Calculated properties

Q: What does ωB97X-D3(BJ) give for gaseous CBr3⁺ (singlet, cation of: tribromomethyl radical)?
A: The C-Br distance (center to ligand) is 1.800 Å and the Br-C-Br angle is 120 degrees.